* BaZnPb2 (I4/mmm), +1.5% uniaxial strain along [110], other dimensions held: DFT-PBEsol average DOS within approximately ±0.2 eV of the Fermi level 0.484 states/eV per atom, ΔE vs. the undeformed cell 1.101 meV/atom, uniaxial stress (tension positive) 0.896 GPa
* SbRuO3 (Pm-3m): r2SCAN+SOC (remark: doubtful) average DOS within approximately ±0.2 eV of the Fermi level 0.651 states/eV per atom, largest on-site spin moment 0.877 μB
* Sc3NiCu2Al3 (P-62m): vdW-DF average DOS within approximately ±0.2 eV of the Fermi level 0.570 states/eV per atom
* hcp Ga: r2SCAN-L average DOS within approximately ±0.2 eV of the Fermi level 0.394 states/eV per atom, average Fermi velocity 15.58 10⁵ m/s, E − E(Pa-3) 1.75 meV/atom
* V3Se2Te4 (P3m1): HSE06+D3(BJ) average DOS within approximately ±0.2 eV of the Fermi level 0.110 states/eV per atom, spin polarization near EF 20.54 %, largest on-site spin moment 1.476 μB
* Ta3W2Mo3 (Immm), [010] axis strained uniaxially by +0.8%: DFT-r2SCAN average DOS within approximately ±0.2 eV of the Fermi level 0.453 states/eV per atom, ΔE vs. the undeformed cell 0.865 meV/atom, uniaxial stress (tension positive) 2.189 GPa
* Y2Zn2In (P4/mbm): vdW-DF-cx (remark: doubtful) average DOS within approximately ±0.2 eV of the Fermi level 0.763 states/eV per atom
* Sc2ZrCo3 (P4/mmm): DFT (LDA) (remark: doubtful) average DOS within approximately ±0.2 eV of the Fermi level 0.800 states/eV per atom, isotropic shear modulus μ (Hill approximation) 48.73 GPa, modulus of elasticity (Hill average) 132.0 GPa, second-order elastic constant C11 215.1 GPa, second-order elastic constant C12 116.1 GPa, second-order elastic constant C13 122.8 GPa
* TaMn2P2 (I4/mmm), at the lattice parameters of ZrMn2P2: DFT-r2SCAN average DOS within approximately ±0.2 eV of the Fermi level 0.896 states/eV per atom
* Ag4Au5Zn (P2/m): DFT-HSE06 average DOS within approximately ±0.2 eV of the Fermi level 0.232 states/eV per atom
* Ca2Ti2As2OCl2 (I4/mmm), biaxial ε∥ = +1.5%, (001) plane: MS-B86bl average DOS within approximately ±0.2 eV of the Fermi level 0.251 states/eV per atom, spin polarization near EF 50.36 %, largest on-site spin moment 0.638 μB
* Fe4NiGa2 (R-3m), biaxial ε∥ = +0.75%, (0001) plane: DFT-PBEsol average DOS within approximately ±0.2 eV of the Fermi level 0.482 states/eV per atom, spin polarization near EF 8.40 %, largest on-site spin moment 2.186 μB, average in-plane stress (tensile positive) 3.190 GPa